{"formula": "α-quartz silicon dioxide", "case": "carbon atom occupying a silicon lattice site paired with hydrogen at an interstitial site, net spin 0 μB at charge +1 and 1 μB at charge 0, in a metastable form at charge 0", "xc": "HISS", "remark": "one charge is never the lowest (negative U); one vibration describes it poorly; such barriers missed their lab check, and real ones can be far lower", "ΔEb for hole capture, q = 0 (classical, from potential energy curves along the configuration coordinate) [eV]": 1.67, "Marcus barrier for valence-band hole capture by the 0 charge state [eV]": 1.09}
{"formula": "bare monoclinic ZrO2(-111)", "case": "ordered monolayer of the amine C10H6F17N (R-NH2 → RNH2*, R = 1H,1H,2H,2H-perfluorodecyl), 2.25 molecules per nm², 1 per cell", "xc": "BEEF-vdW on rev-vdW-DF2 geometries", "remark": "this kind of calculation missed its lab check; such changes were mostly too negative", "coating-induced work function change Δφ from the vacuum level shift under flat-band conditions [eV]": -0.60}
{"formula": "Cl on O's site in amorphous In-Ga-Zn oxide (In:Ga:Zn = 3:1:1)", "case": "at an O site originally bonded to Ga at 1.85 Å, Ga at 1.95 Å, In at 2.16 Å", "xc": "DFT-r2SCAN", "remark": "a learned potential made the glass; not checked against measurements; one site in one model", "Fermi level, counted upwards from the conduction band minimum, at which the ion takes two electrons and parts into a neutral O vacancy and a distant ion (charge +1) [eV]": 1.34}
{"formula": "the reaction Ru(Me-amd)2(CO)2* → Ru(Me-amd)(CO)2* + Me-amd* on Ru(0001) precovered with 4.4 C2H5 per nm²", "case": "1.59 nm² cell, Me-amd: N,N'-dimethylacetamidinate", "xc": "optB88-vdW//rev-vdW-DF2", "remark": "the same calculation in rev-vdW-DF2 missed its lab check on clean surfaces' barriers; the layer rearranges into a higher form than its reference, and a lower one may exist; the search may have missed a lower arrangement of the layer; DFT didn't follow the whole path", "intrinsic activation energy of the surface step, from the adsorbed reactant [eV]": 0.34, "apparent activation energy relative to the gas-phase reactant [eV]": -1.86}
{"formula": "adsorbate-free wurtzite-type ZnO(10-10)", "case": "Cl atom (in BCl2; bonded to B) of reacted BCl3 (split into BCl2 (on O and Zn) and Cl (on Zn)), coverage 0.75 per nm²", "xc": "r2SCAN ΔSCF on r2SCAN+rVV10 geometries", "remark": "its lab check passed, but had no case like this; other products may be lower", "Cl 2p3/2 binding energy (referenced to the vacuum level of the adsorbate-free surface, calibrated to one measured line) [eV]": 205.65}
{"formula": "an O vacancy near the interface of amorphous La2O3 on amorphous HfO2", "case": "1.5 Å into the amorphous La2O3 from interface 2, at a site bonded to 1 Hf + 2 La", "xc": "DFT-HSE06", "remark": "one site in one model", "net magnetic moment (spin only) in charge state +2 [μ_B]": 0.00, "closest Hf···La approach across the vacancy at charge state +2 [Å]": 4.06}
{"formula": "the reaction Ir(EtCp)(chd)* → Ir(cyclo[CH2CHCHCHCHCH])(EtCp)* + H* on Ir(100)", "case": "chd: 1,3-cyclohexadiene", "xc": "r2SCAN+rVV10//rev-vdW-DF2", "remark": "the same calculation in rev-vdW-DF2 missed its lab check; an adsorbed state has a lower form, perhaps behind a barrier", "intrinsic activation energy of the surface step, from the adsorbed reactant [eV]": 0.69}
{"formula": "polar orthorhombic (Pca21) ZrO2 with Ga on 6.25% of the cation sites and compensating vacancies on 1.56% of the O sites", "case": "clamped to the polar phase's (001) plane at -3% biaxial strain, in its own lowest orientation, one quasi-random Zr30Ga2O63 cell", "xc": "r2SCAN+rVV10", "remark": "not checked against measurements", "energy difference from the polar Pca2_1 film, E − E_film(Pca2_1) [meV per formula unit]": -56.5}
{"formula": "c-boron nitride", "case": "silicon atom occupying a boron lattice site paired with a missing boron atom, charge +1, spin 3/2, about Cs symmetry, nucleus: B with 4 N at 1.52 to 1.57 Å, 4.13 Å from the atom with the most spin, mean of 2 alike", "xc": "DD-PBE0 on HSE06 geometries", "a_iso(¹¹B) [MHz]": -6.55, "b(¹¹B) (A∥ = a + 2b) [MHz]": 1.10, "e²qQ/h for ¹¹B [MHz]": 0.42, "local spin population from Voronoi analysis [electrons]": -0.004}
{"formula": "β-Si3N4(0001) with 6.0 NH2/nm² and 6.0 NH/nm²", "case": "band of the N-H stretch of weakly hydrogen-bonded NH bonded to two Si (2 modes per cell) at the reacting site before the step N-H* + B2H6 → N-B2H5* + H2, 1.5 nm² cell", "xc": "r2SCAN+rVV10", "d_avg of the bonds involved in the stretching mode [Å]": 1.021, "Cartesian spring constant between the bonded atoms along the internuclear axis [eV/Å²]": 38.1, "hydrogen-to-nitrogen distance in the hydrogen bond [Å]": 2.24}
{"formula": "bare (0001)-oriented slab of hexagonal La2O3", "case": "F atom (bonded to 3 La of the surface) of reacted F2 (split into 2 × F (on La)), coverage 0.83 per nm²", "xc": "r2SCAN on r2SCAN+rVV10 geometries", "remark": "other products may be lower; a little less sure, as it converged slowly", "final-state Bader charge of F, including the core-hole charge [e]": -0.03, "increase in the adsorbate's Bader electron population with the core hole (an overestimate of the charge transfer)": 0.22}
{"formula": "CH3* dissociation to CH2* and H* on the Mo(321) surface at a precoverage of 7.2 CH3 nm⁻²", "case": "1.11 nm² cell", "xc": "harmonic transition-state theory on optB88-vdW//rev-vdW-DF2", "remark": "the same calculation in rev-vdW-DF2 missed its lab check on clean surfaces' barriers; the search may have missed a lower arrangement of the layer", "lg(k_fwd/s⁻¹) at 200 °C": 9.3, "lg(k_fwd/s⁻¹) at 300 °C": 9.9, "lg(k_fwd/s⁻¹) at 400 °C": 10.4, "common logarithm of the rate constant of the back reaction in s⁻¹ per site, at 300 °C and unit coverages": 4.5}
{"formula": "bare anatase-phase TiO2 (101) substrate", "case": "surface Ti atom (bonded to 5 O, and to Cl of the adsorbate; 0.8 Å below the adsorbate-free surface's top heavy atom; one of 2 alike) beside reacted SiHCl3 (split into Cl2HSi (on O and Ti) and Cl (on Ti)), coverage 0.86 per nm²", "xc": "r2SCAN+rVV10", "remark": "other products may be lower", "d_min(Ti–O) [Å]": 1.80, "max. Ti-O bond distance [Å]": 2.05, "bond length between surface Ti and adsorbate Cl [Å]": 2.89}
{"formula": "O vacancy near the HfO2/SiO2/Si0.75Ge0.25(001) interface (Si0.75Ge0.25 strained to Si)", "case": "1.3 Å into the amorphous SiO2 from interface 1, the upper (001) face of Si0.75Ge0.25 against SiO2, at a site bonded to 2 Si", "xc": "DFT-HSE06", "remark": "one site in one model; a metastable level; not converged with the cell's size; this method missed its lab check", "vertical charge transition level above the Si0.75Ge0.25 VBM (charge +2 → +1) [eV]": 0.71, "energy gained by relaxing the defect in charge state +1 from the geometry of charge state +2 [eV]": 0.55, "ΔQ = (Σ mi ΔR_i²)^½ between charge states +2 and +1 [amu^½ Å]": 3.5}
{"formula": "In-Ga-Zn oxide (amorphous, 2:3:1 metal atomic ratio)", "case": "In atom (neighbours O at 2.02, 2.04, 2.07, 2.18 and 2.40 Å; nearest metal Ga at 2.90 Å; 2.54 Å from the defect) at an O vacancy (charge +2; the missing O was bonded to 1 In and 2 Ga; nearest metals Ga at 2.4 Å, In at 2.5 Å, Ga at 3.4 Å, In at 3.4 Å and Ga at 3.4 Å)", "xc": "LAK ΔSCF on r2SCAN geometries", "remark": "not checked against measurements; a learned potential made the glass; includes a lasting rearrangement of the glass; without the cell's charged background, about 0.2 eV higher per unit of positive charge", "In 3d core-level binding energy shift relative to the In average in the defect-free film [eV]": 0.32}
{"formula": "S diffusion along the Ir(111)/Si-terminated 3C-SiC(111) coincidence interface", "case": "matched at 4:3 surface cells, rotated by 30°, SiC strained by 1.9% and 1.9%", "xc": "DFT-r2SCAN", "remark": "this method missed its lab check; an idealized interface", "segregation energy from the energetically most favorable site in bulk iridium (negative if exothermic) [eV]": -1.23}